{"compound": "Hf3ZrSSe7", "system": "2D form", "method": "MS2", "electron affinity (EA) [eV]": 5.12}
{"compound": "NbSeI2", "system": "2D form", "method": "DFT (LDA)", "electron affinity (EA) [eV]": 4.83}
{"compound": "WS2", "system": "sheet", "method": "hybrid DFT (HSE06)", "electron affinity (EA) [eV]": 3.79}
{"compound": "GeBi2SeTe3", "system": "2D form", "method": "SCAN", "remark": "doubtful", "electron affinity (EA) [eV]": 5.32}